Computed values

At the DFT-PBE level, TiSiO<sub>4</sub> in Cmmm ((001)-plane biaxial strain: -0.5%) shows a longest Ti–X distance (X = first-shell neighbor) of 2.007 Å and a strain perpendicular to the (001) plane of 0.291 %.
According to DFT-r2SCAN, Sr<sub>2</sub>HfTiO<sub>6</sub> in Pmm2 ((010)-plane biaxial strain: +1.5%) has a longest Ti–X distance (X = first-shell neighbor) of 2.285 Å and a strain perpendicular to the (010) plane of -0.833 %.
At the DFT-PBE level, ZrTiNbN<sub>3</sub> in Imm2 shows a longest Ti–X distance (X = first-shell neighbor) of 2.217 Å.
At the DFT-r2SCAN level, ZrTaTi<sub>6</sub>Si<sub>8</sub> in Pmm2 (at 8 GPa) shows a longest Ti–X distance (X = first-shell neighbor) of 2.963 Å and a volumetric strain of -5.328 %.
According to DFT-r2SCAN, TiTaRuCo5 in Pmm2 (+2% biaxial strain in the (100) plane) has a longest Ti–X distance (X = first-shell neighbor) of 2.628 Å and a strain perpendicular to the (100) plane of -2.051 %.
At the DFT-PBEsol level, C54 TiSi<sub>2</sub> in Fddd ((001)-plane biaxial strain: +3.6%) shows a longest Ti–X distance (X = first-shell neighbor) of 2.841 Å and a strain perpendicular to the (001) plane of -0.874 %.
At the DFT-PBEsol level, HfTiGe2 in Amm2 shows a longest Ti–X distance (X = first-shell neighbor) of 3.083 Å.
According to DFT-PBEsol, ordered Zr<sub>0.2</sub>Ti<sub>0.8</sub>N in C2/m (uniaxially strained by -3% along [010]) has a longest Ti–X distance (X = first-shell neighbor) of 2.214 Å and a strain averaged over the two transverse directions of 0.759 %.
According to DFT (LDA), Ti<sub>2</sub>IrPtSi<sub>4</sub> in Pm ((100)-plane biaxial strain: -1.5%) has a longest Ti–X distance (X = first-shell neighbor) of 3.038 Å and a strain perpendicular to the (100) plane of 1.424 %.
At the DFT-PBEsol level, ordered Hf<sub>0.25</sub>Ti<sub>0.75</sub>O<sub>2</sub> in C222 (uniaxially strained by +1.5% along [100]) shows a longest Ti–X distance (X = first-shell neighbor) of 2.042 Å and a strain averaged over the two transverse directions of -0.631 %.
At the DFT-PBEsol level, HfZr<sub>2</sub>TiO<sub>8</sub> in C222 ((001)-plane biaxial strain: -3%) shows a longest Ti–X distance (X = first-shell neighbor) of 1.982 Å and a strain perpendicular to the (001) plane of 3.681 %.
According to r²SCAN+D3(BJ), TiPt3Se8 in C2/m (+2.4% biaxial strain in the (100) plane) has a longest Ti–X distance (X = first-shell neighbor) of 2.597 Å and a strain perpendicular to the (100) plane of -4.227 %.